First-principles data

## (100)-oriented Ca2Ir2In surface [P4/mbm], d_slab = 13.7 Å
HSE results
computed band gap: 0.00 eV

## Y2CuAs2, film, in (11-20) orientation,, slab thickness of about 8 Å, indexed in the ordered cell, Cu atoms nearest the surface replaced with Ag
GGA-PBEsol results
work function: 3.77 eV

## Hf5SnSb2 [C2/c]
GGA-PBEsol results
near-Fermi-level density of states (DOS, window half-width ≈ 0.4 eV): 0.711 states/eV per atom

## Sc2RuIr [Fm-3m], (110) surface, 9.0 Å film
GGA-PBEsol results
near-Fermi-level density of states (DOS, window half-width ≈ 0.2 eV): 0.860 states/eV per atom

## (100)-oriented BeZnSn2As4 surface [I-4], d_slab = 14.3 Å
LDA results
ionization potential: 4.96 eV

## (100)-oriented CoPt3Ni2 surface [C2/m], d_slab = 6.5 Å
HSE results
computed band gap: 0.00 eV

## Pd3Si [I-4], Ag substituting for Pd (Ag_Pd) (14-fold site), 8.33% Ag doping
r²SCAN results
near-Fermi-level density of states (DOS, window half-width ≈ 0.4 eV): 0.382 states/eV per atom

## (101)-oriented Sc2HfRu3 surface [P4/mmm], d_slab = 6.0 Å
HSE12 results
computed band gap: 0.00 eV

## α-cristobalite GeO2 [P41212]
optB86b-vdW results
computed min. direct gap: 3.584 eV
expt.: GeO2 (rutile, P42/mnm): band gap = 4.68 eV

## Nb4W2SiGe3 [Amm2]
rev-vdW-DF2 results
remark: doubtful: it includes the strain energy of another functional's geometry
heat of formation: -0.18 eV/atom

## (11-20)-oriented LaYSeS surface [R3m], d_slab = 4.0 Å
LDA results
work function: 2.97 eV

## (001)-oriented Zr5C4N surface [Immm], d_slab = 16.4 Å
r²SCAN results
surface energy σ: 3.48 J/m²